{"formula": "Pd5Ni5Fe2", "sg": "Pmmm", "case": "ordered Pmmm structure with 33% unlike-atom pairs", "xc": "EAM (force field)", "atomic volume [Å³/atom]": 12.8}